Calculated properties

| crystal | space group | theory | result | measured |
|---|---|---|---|---|
| tetragonal ZnGa2SiAs4 | I-42m, #121 | r2SCAN | D_calc 5.00 g/cc; decomposition energy (negative if stable) 1 meV per atom; atomisation energy per atom 3.28 eV per atom | - |
| TiVH4 | R-3m | PBEsol | D_calc 4.39 g/cc; decomposition energy (negative if stable) 11 meV per atom; electronic density of states at the Fermi level N(EF) 0.47 per eV per atom | - |
| Ba3PdSb2 | Pnma | r2SCAN | D_calc 5.75 g/cc; atomisation energy per atom 3.72 eV per atom | - |
| cubic Pd7Sn | Fm-3m, #225 | r2SCAN | D_calc 11.57 g/cc; decomposition energy (negative if stable) 10 meV per atom; atomisation energy per atom 4.24 eV per atom; electronic density of states at the Fermi level N(EF) 1.03 per eV per atom | - |
| FeAu3 | P4/mmm | r2SCAN | D_calc 16.19 g/cc; decomposition energy (negative if stable) 122 meV per atom; atomisation energy per atom 3.61 eV per atom; electronic density of states at the Fermi level N(EF) 0.61 per eV per atom | - |
| rhombohedral SrNi2(AsO4)2 | R-3, #148 | r2SCAN+U | D_calc 5.11 g/cc; decomposition energy (negative if stable) 5 meV per atom | - |
| Cs2PdBi2 | Cmcm | r2SCAN | D_calc 6.29 g/cc; decomposition energy (negative if stable) -47 meV per atom; atomisation energy per atom 2.51 eV per atom | - |
| trigonal Ba2AlCr2F11 | P32, #145 | r2SCAN+U | D_calc 4.55 g/cc; decomposition energy (negative if stable) 31 meV per atom | - |
| monoclinic CdSbP | C2, #5 | r2SCAN+rVV10 | D_calc 5.58 g/cc; decomposition energy (negative if stable) 64 meV per atom; atomisation energy per atom 2.60 eV per atom | - |
| BaHg | Pm-3m | optB86b-vdW | D_calc 8.02 g/cc; decomposition energy (negative if stable) -64 meV per atom; electronic density of states at the Fermi level N(EF) 0.69 per eV per atom | - |
| monoclinic CsLiZnO2 | C2/c, #15 | r2SCAN | D_calc 5.37 g/cc; decomposition energy (negative if stable) 73 meV per atom; atomisation energy per atom 3.48 eV per atom | - |
| orthorhombic La2Ge2Si | Cmcm, #63 | r2SCAN | D_calc 6.12 g/cc; decomposition energy (negative if stable) 46 meV per atom; atomisation energy per atom 4.86 eV per atom; electronic density of states at the Fermi level N(EF) 0.45 per eV per atom | - |
| Cs2V4O9 | I-42d | r2SCAN | D_calc 4.08 g/cc; decomposition energy (negative if stable) -15 meV per atom; atomisation energy per atom 5.65 eV per atom | - |
| monoclinic AgCdAlTe3 | Cm, #8 | r2SCAN+rVV10 | D_calc 5.50 g/cc; decomposition energy (negative if stable) 20 meV per atom; atomisation energy per atom 3.04 eV per atom | - |
| orthorhombic MoRu2 | Cmcm, #63 | r2SCAN | D_calc 11.63 g/cc; decomposition energy (negative if stable) 79 meV per atom; atomisation energy per atom 6.04 eV per atom; electronic density of states at the Fermi level N(EF) 0.95 per eV per atom | - |
| Cs3AsS4 | I-43m | r2SCAN | D_calc 3.39 g/cc; decomposition energy (negative if stable) 70 meV per atom; atomisation energy per atom 3.11 eV per atom | - |
| Na2P2S6 | P21/m | r2SCAN | D_calc 2.07 g/cc; decomposition energy (negative if stable) -11 meV per atom; atomisation energy per atom 3.36 eV per atom | - |
| hexagonal V2PdN | P63/mmc, #194 | r2SCAN | D_calc 8.01 g/cc; decomposition energy (negative if stable) 61 meV per atom; atomisation energy per atom 5.36 eV per atom; electronic density of states at the Fermi level N(EF) 0.64 per eV per atom | - |
| triclinic Ni(N2H5)2(SO4)2 | P-1, #2 | r2SCAN+rVV10 | D_calc 2.55 g/cc; decomposition energy (negative if stable) 90 meV per atom; atomisation energy per atom 3.93 eV per atom | - |
| fergusonite YNbO4 | C2/c, #15 | r2SCAN | D_calc 5.53 g/cc; decomposition energy (negative if stable) -113 meV per atom; atomisation energy per atom 7.12 eV per atom | density = 5.52 g/cm³ |
| tetragonal Sr2Ca2As2O | I4/mmm, #139 | r2SCAN | D_calc 4.07 g/cc; decomposition energy (negative if stable) -78 meV per atom; atomisation energy per atom 4.32 eV per atom | - |
| Ba3Lu2O7 | I4/mmm | r2SCAN | D_calc 7.24 g/cc; decomposition energy (negative if stable) 71 meV per atom; atomisation energy per atom 5.89 eV per atom; electronic density of states at the Fermi level N(EF) 0.33 per eV per atom | - |
| β-Si3N4 | - | r2SCAN | D_calc 3.20 g/cc; atomisation energy per atom 6.02 eV per atom | density = 3.1 g/cm³ (β, ceramic, hot-pressed); Si3N4 (α, P31c): cohesive energy = 3993.2 kJ/mol |
| monoclinic Ca2Ru3B5 | C2, #5 | r2SCAN | D_calc 5.27 g/cc; decomposition energy (negative if stable) -36 meV per atom; atomisation energy per atom 5.86 eV per atom; electronic density of states at the Fermi level N(EF) 0.24 per eV per atom | - |
| triclinic ordered GeSe0.75S0.25 | P-1, #2 | r2SCAN+rVV10 | D_calc 5.04 g/cc; decomposition energy (negative if stable) 31 meV per atom; atomisation energy per atom 3.65 eV per atom | - |
| tetragonal Ti4Os5Al | P4/mmm, #123 | r2SCAN | D_calc 13.49 g/cc; decomposition energy (negative if stable) 2 meV per atom; atomisation energy per atom 7.05 eV per atom; electronic density of states at the Fermi level N(EF) 0.24 per eV per atom | - |
| orthorhombic Ba(BF4)F | Pmn21, #31 | r2SCAN | D_calc 4.25 g/cc; decomposition energy (negative if stable) -5 meV per atom; atomisation energy per atom 5.46 eV per atom | - |
| cubic ordered In0.75Al0.25Sb | P-43m, #215 | r2SCAN+rVV10 | D_calc 5.47 g/cc; decomposition energy (negative if stable) 201 meV per atom; atomisation energy per atom 2.87 eV per atom; electronic density of states at the Fermi level N(EF) 0.15 per eV per atom | - |
| chalcopyrite-type CuPN2 | - | r2SCAN | D_calc 5.32 g/cc; decomposition energy (negative if stable) 16 meV per atom; atomisation energy per atom 4.48 eV per atom | - |
| triclinic V4O5F7 | P1, #1 | r2SCAN+U | D_calc 3.51 g/cc; decomposition energy (negative if stable) 3 meV per atom | - |
| monoclinic K2Sr3Br8 | C2/m, #12 | r2SCAN+rVV10 | D_calc 3.16 g/cc; decomposition energy (negative if stable) 64 meV per atom; atomisation energy per atom 3.73 eV per atom | - |
| tetragonal NiPdGe | P4/nmm, #129 | r2SCAN | D_calc 9.75 g/cc; decomposition energy (negative if stable) -45 meV per atom; atomisation energy per atom 4.64 eV per atom; electronic density of states at the Fermi level N(EF) 0.16 per eV per atom | density = 9.74 g/cm³ (PbFCl type, X-ray density, X-ray diffraction) |